DFT results

crystal, space group, system, theory, remark, result
AgMoFr2Br6, #225, "Fr-site Rb, substituted fraction x = 1/8", r2SCAN, -, calculated largest spacing between adjacent energy levels near the Fermi level 1.187 eV; calculated highest occupied to lowest unoccupied eigenvalue gap 1.187 eV
TiZr3Pb4O12, #8, -, HSE06, -, calculated largest spacing between adjacent energy levels near the Fermi level 4.013 eV; calculated highest occupied to lowest unoccupied eigenvalue gap 4.013 eV
pyrite-type SiN2, -, "Si-site Cd, dopant: Cd, 25%", EV93, -, calculated largest spacing between adjacent energy levels near the Fermi level 3.336 eV; calculated highest occupied to lowest unoccupied eigenvalue gap 0.000 eV
WHfO5, #9, -, B3PW91, -, calculated largest spacing between adjacent energy levels near the Fermi level 3.865 eV; calculated highest occupied to lowest unoccupied eigenvalue gap 3.865 eV
HfSeH2, #160, "Se-site As, substituted fraction x = 1/16", HSE06, -, calculated largest spacing between adjacent energy levels near the Fermi level 1.021 eV; calculated highest occupied to lowest unoccupied eigenvalue gap 0.000 eV
Hg3Zn2Te5, Cm, -, r2SCAN0, -, calculated largest spacing between adjacent energy levels near the Fermi level 1.423 eV; calculated highest occupied to lowest unoccupied eigenvalue gap 1.423 eV
stannite Cu2HgGeTe4, I-42m, "neutral Ge interstitial, 32-atom cell", HSE06, -, calculated largest spacing between adjacent energy levels near the Fermi level 0.453 eV; calculated highest occupied to lowest unoccupied eigenvalue gap 0.453 eV
W3MoSe2Te6, P-6m2, "neutral Se-on-Te antisite (site 1 of 3), 36-atom cell", HSE06, -, calculated largest spacing between adjacent energy levels near the Fermi level 0.771 eV; calculated highest occupied to lowest unoccupied eigenvalue gap 0.771 eV
CaH4SeO6, #15, "O-site S (next to 2 H and 1 Se), substituted fraction x = 1/12", PBEsol, -, calculated largest spacing between adjacent energy levels near the Fermi level 2.671 eV; calculated highest occupied to lowest unoccupied eigenvalue gap 2.671 eV
GaSF, -, sheet, HSE06, -, calculated largest spacing between adjacent energy levels near the Fermi level 4.640 eV; calculated highest occupied to lowest unoccupied eigenvalue gap 4.640 eV
Au2Cs3I, #123, "Au-site Zn, dopant: Zn, 25%", TASK, doubtful, calculated largest spacing between adjacent energy levels near the Fermi level 2.022 eV
Ag4Na2SrK5As4, #1, two solute atoms far from each other, HSE06, -, calculated largest spacing between adjacent energy levels near the Fermi level 1.305 eV; calculated highest occupied to lowest unoccupied eigenvalue gap 0.000 eV